Simulation summary

(101) surface of α-cristobalite SiO2 with 4.9 Q³ silanols per nm², reaction O-H* + Al(iBu)3 → O-Al(iBu)2* + isobutane (first ligand exchange), 1.63 nm² surface cell | r2SCAN+rVV10 | highest occupied level of the slab relative to the vacuum level before the reaction: -8.31 eV | position of the initial slab's lowest empty electronic state relative to E_vac: -1.60 eV | μz(TS) − μz(initial surface) per cell with z pointing out of the surface: 0.28 e Å
bare monoclinic HfO2(-111), F atom (in F5W; bonded to W, and to Hf of the surface; F-W 1.98 Å, F-surface Hf 2.17 Å) of the adsorbed product of the step WF6 → WF5* + F*, coverage 0.76 per nm² | r2SCAN+rVV10 (remark: the product may have lower forms) | height z (z = 0 at the top heavy atom of the adsorbate-free surface): 1.0 Å